DFT results

r2SCAN+D3(BJ)-ATM predicts that the Hg_Al defect (4-fold site) in Ba5Al5Sn (space group P-6m2, no. 187) (site fraction 1/20) has a substitution energy of -0.22 eV.
MACE-MPA-0 (machine-learned potential) predicts that the Ta_Nb defect in NbSn5 (space group Pmma, no. 51) (site fraction 1/4) (remark: doubtful: it relaxed to a cell whose proportions differ from the given one's by over 8%) has a substitution energy of 0.57 eV.
PET-OMat-S (machine-learned potential) predicts that the Ag_Al defect in magnesium aluminum oxide (space group Cmcm, no. 63) (site fraction 1/12) has a substitution energy of 8.95 eV.
r2SCAN predicts that W substituting for Mo (site 1 of 2) in Hg2Mo2O7 (space group P-1) (1 in 8) (remark: doubtful: two programs disagree under PBEsol) has a substitution energy of -0.81 eV.
r2SCAN gives the Hf_Sn defect in pyrochlore lanthanum stannate (site fraction 1/8) (remark: doubtful) a substitution energy of -5.65 eV.
LDA predicts that the W_Ta defect in LiCu2TaSe4 (space group P-42m, no. 111) (site fraction 1/4) (remark: doubtful: it includes the strain energy of another functional's geometry) has a substitution energy of 2.38 eV.
SOGGA predicts that the Zn_Ga defect (site 4 of 5) in InGa5As3Sb3 (space group P1, no. 1) (site fraction 1/20) (remark: doubtful) has a substitution energy of 0.42 eV.
rVV10 predicts that the Au_Ga defect (site 1 of 2) in hexagonal gallium sesquisulfide (site fraction 1/12) (remark: doubtful: it includes the strain energy of another functional's geometry) has a substitution energy of 2.87 eV.
r2SCAN+SOC predicts that the P_As defect in Sc10Sb3As3 (space group P-62m, no. 189) (site fraction 1/6) (remark: doubtful: it includes the strain energy of another functional's geometry) has a substitution energy of 0.00 eV.
PBEsol predicts that the Sn_Ge defect (site 6 of 7) in Ge7S2Se2Te3 (space group Cm, no. 8) (site fraction 1/28) has a substitution energy of -0.27 eV.
AM05 gives the Sn_Si defect (6-fold site) in HfGe2Si3N8 (space group C2/m, no. 12) (site fraction 1/6) (remark: doubtful: it includes the strain energy of another functional's geometry) a substitution energy of 3.02 eV.
PET-OMat-S (machine-learned potential) predicts that the Rh_Ir defect in LaIr2B2N (space group I4/mmm, no. 139) (site fraction 1/10) has a substitution energy of -0.07 eV.
SCAN+rVV10 predicts that the Nb_Se defect in nickel(II) selenate (space group Cmcm, no. 63) (site fraction 1/6) (remark: doubtful: it includes the strain energy of another functional's geometry) has a substitution energy of -5.85 eV.
r2SCAN gives the Ta_Cr defect in CrAuSe4 (space group P2/m, no. 10) (site fraction 1/4) a substitution energy of 0.46 eV.
LDA gives the I_Se defect (site 1 of 2) in Y8Ge3TeSe4 (space group R-3m, no. 166) (site fraction 1/8) (remark: doubtful: it includes the strain energy of another functional's geometry) a substitution energy of 2.21 eV.
HSE06 predicts that the Au_Ru defect in Ru2B3 (space group P6_3/mmc, no. 194) (site fraction 1/16) has a substitution energy of 4.57 eV.
r2SCAN+SOC gives Zn substituting for Si (site 2 of 3) in La2TiIr3Si4 (space group C222) (1 in 12) (remark: doubtful: it includes the strain energy of another functional's geometry) a substitution energy of 1.19 eV.
HSE06 predicts that In substituting for Zn in La2Rh3ZnP4 (space group P-4m2) (1 in 4) (remark: doubtful) has a substitution energy of 0.71 eV.
PET-MAD-S 1.6 (machine-learned potential) predicts that Al substituting for Si in Zr2Ti2GeSi (space group P4mm) (1 in 4) has a substitution energy of 1.42 eV.
MACE-MPA-0 (machine-learned potential) gives substitutional vanadium on the Al site in B2 nickel monoaluminide (site fraction 1/16) a substitution energy of 1.48 eV.
r2SCAN gives the Mg_Nb defect (11-fold site) in pentaniobium trisilicide (space group Fmmm, no. 69) (site fraction 1/20) (remark: doubtful) a substitution energy of 1.72 eV.
r2SCAN predicts that the B_Si defect in AgCuZnSiTe4 (space group I-4, no. 82) (site fraction 1/4) has a substitution energy of 1.21 eV.
rev-vdW-DF2 gives the Bi_Te defect (site 1 of 2) in Pb5S2Te3 (space group C2/m, no. 12) (site fraction 1/9) a substitution energy of 1.73 eV.
PBEsol gives the Pb_Cu defect in Cu2In2S3Te (space group C2, no. 5) (site fraction 1/8) a substitution energy of 1.06 eV.
r2SCAN predicts that the Sn_Al defect (next to 6 Al, 3 Mo and 3 Nb) in NbMo3Al2C2 (space group P3m1, no. 156) (site fraction 1/8) has a substitution energy of 0.94 eV.
LDA predicts that the In_Cd defect (next to 3 S and 1 Te) in MgCd2STe2 (space group P3m1, no. 156) (site fraction 1/8) (remark: doubtful: it includes the strain energy of another functional's geometry) has a substitution energy of 0.55 eV.
PBEsol predicts that Al substituting for Ni (site 1 of 2) in La4Ni3O8 (space group Fmmm) (1 in 6) (remark: doubtful) has a substitution energy of -2.70 eV.
PBEsol predicts that the Y_Sr defect in BaSrMnO4 (space group I4mm, no. 107) (site fraction 1/4) has a substitution energy of -1.56 eV.
HSE06+D3(BJ) predicts that the As_Bi defect in Sr3Bi2Se6 (space group R-3m, no. 166) (site fraction 1/6) has a substitution energy of 1.09 eV.
PBEsol predicts that the Zn_Cu defect in Pt3Cu2 (space group P-3m1, no. 164) (site fraction 1/14) has a substitution energy of -0.88 eV.
PBEsol gives the Rh_Y defect in M'-yttrium orthotantalate (site fraction 1/4) a substitution energy of 9.10 eV.
r2SCAN+D3(BJ) predicts that Sb substituting for Te (site 2 of 3) in Ti2STe3 (space group Pm) (1 in 12) has a substitution energy of 1.21 eV.